Within r2SCAN ΔSCF on r2SCAN+rVV10 geometries, an F atom (bonded to B, and to Hf of the surface; one of 2 alike) of intact adsorbed BF3 on monoclinic HfO2(-111) hydroxylated to 2.3 bridged and 2.3 terminal OH groups/nm² (adsorbate coverage of 0.76 per nm²) (remark: its lab check passed, but had no case like this) is found to have a F 1s binding energy (referenced to the vacuum level of the adsorbate-free surface, calibrated to one measured line) of 691.61 eV.
Within HSE06 on r2SCAN+rVV10 geometries, the (10-10) 180° domain wall in wurtzite MgSe (zigzag inversion domain wall, IDB* model) (remark: not checked against measurements) is found to have a domain wall energy of 69.3 mJ/m² and a domain-wall migration barrier per unit area of 172.9 mJ/m².